We ran PBEsol on rescaled r²SCAN geometries on a free-standing 1.17 nm thick (10-10) film of Ru (P63/mmc) (10 atomic layers, both faces Ru-terminated and cut 0.78 Å above the next layer, with 8.7 F atoms/nm² adsorbed in an ordered layer on the top face, 300 K, current along [0001]) (remark: not checked against measurements; functionals differ widely on its moments) and found that its conductance per unit width in the ballistic limit is 14.1 G₀/nm, its ballistic conductance per unit cross-sectional area is 0.936 ×10¹⁵ S/m², its bulk-normalized ballistic conductance per area is 0.553, its conductivity relative to bulk at the same constant relaxation time is 0.296, its percentage of ballistic conductance carried by majority-spin electrons is 53 % and its fraction of the adsorbate-free film's ballistic conductance along the same lattice direction is 0.819.
When a free-standing (110) slab, 0.73 nm thick, of Ta2Si (I4/mcm) ([1-1-1] transport at 300 K, 7 atomic layers, two Ta-terminated surfaces with an as-cut outer Ta–Si interlayer distance of 0.75 Å) is calculated with r2SCAN meta-GGA (remark: not checked against measurements), the ballistic-limit G/W (chemical potential shift Δμ = -0.2 eV) is 5.90 G₀/nm, the ballistic-limit G/W (chemical potential shift Δμ = -0.1 eV) is 4.97 G₀/nm, the ballistic-limit G/W (chemical potential shift Δμ = +0.1 eV) is 5.95 G₀/nm and the ballistic-limit G/W (chemical potential shift Δμ = +0.2 eV) is 5.63 G₀/nm.
We ran r2SCAN meta-GGA on a free-standing (110) slab, 0.85 nm thick, of OsAl (Pm-3m) (conduction along [1-10] at 300 K, 4 atomic planes thick) (remark: not checked against measurements) and found that its conductance per unit width in the ballistic limit is 10.9 G₀/nm, its ballistic conductance per unit cross-sectional area is 0.996 ×10¹⁵ S/m², its bulk-normalized ballistic conductance per area is 0.733 and its conductivity relative to bulk at the same constant relaxation time is 0.556.
We ran r2SCAN meta-GGA on a free-standing (100) slab, 0.73 nm thick, of OsSi (Pm-3m) (5 atomic planes, both outermost planes Si, [011] transport at 300 K) (remark: not checked against measurements; a lower magnetic state may have been missed; magnetic here, unlike the bulk, perhaps spuriously; functionals differ widely on its moments; another spin state competes) and found that its conductance per unit width in the ballistic limit is 4.76 G₀/nm, its ballistic conductance per unit cross-sectional area is 0.502 ×10¹⁵ S/m², its bulk-normalized ballistic conductance per area is 1.10, its conductivity relative to bulk at the same constant relaxation time is 0.429 and its percentage of ballistic conductance carried by majority-spin electrons is 35 %.
When a free-standing (100) slab, 1.06 nm thick, of TiN (Fm-3m) (5 layers of atoms, upper face decorated with ordered nitrogen adatoms (5.6 nm⁻²), J ∥ [011], T = 300 K) is calculated with PBEsol on rescaled r²SCAN geometries (remark: not checked against measurements), the ballistic-limit G/W (chemical potential shift Δμ = -0.2 eV) is 13.4 G₀/nm, the ballistic-limit G/W (chemical potential shift Δμ = -0.1 eV) is 14.2 G₀/nm, the ballistic-limit G/W (chemical potential shift Δμ = +0.1 eV) is 15.2 G₀/nm and the ballistic-limit G/W (chemical potential shift Δμ = +0.2 eV) is 15.3 G₀/nm.
When a free-standing (111) slab, 1.07 nm thick, of ScAl (Pm-3m) (11 atomic planes, both outermost planes Al, [1-21] transport at 300 K) is calculated with PBEsol on rescaled r²SCAN geometries (remark: not checked against measurements), the conductance per unit width in the ballistic limit is 4.76 G₀/nm, the ballistic conductance per unit cross-sectional area is 0.347 ×10¹⁵ S/m², the bulk-normalized ballistic conductance per area is 0.921 and the conductivity relative to bulk at the same constant relaxation time is 0.550.
When a free-standing (110) slab, 1.12 nm thick, of Mo3Si (Pm-3n) (13 atomic planes, both outermost planes Si, [1-10] transport at 300 K) is calculated with r2SCAN meta-GGA (remark: not checked against measurements), the conductance per unit width in the ballistic limit is 6.24 G₀/nm, the ballistic conductance per unit cross-sectional area is 0.430 ×10¹⁵ S/m², the bulk-normalized ballistic conductance per area is 0.551 and the conductivity relative to bulk at the same constant relaxation time is 0.301.
When a free-standing (001) slab, 0.39 nm thick, of W2N (I4_1/amd) (thickness 6 atomic layers, W-terminated on both sides and cleaved 0.14 Å above the next N plane, T = 300 K, transport along the more conducting of the in-plane <100> axes) is calculated with PBEsol on rescaled r²SCAN geometries (remark: not checked against measurements), the ballistic-limit G/W (chemical potential shift Δμ = -0.2 eV) is 3.30 G₀/nm, the ballistic-limit G/W (chemical potential shift Δμ = -0.1 eV) is 3.50 G₀/nm, the ballistic-limit G/W (chemical potential shift Δμ = +0.1 eV) is 5.76 G₀/nm and the ballistic-limit G/W (chemical potential shift Δμ = +0.2 eV) is 6.06 G₀/nm.